First-principles data

Within HSEsol, Mn2Co4In3Ga3 (I4/mmm) (remark: doubtful) is found to have a V/N of 14.9 Å3/atom.
Within HSE12, LaIr (C2/m) is found to have a V/N of 30.8 Å3/atom.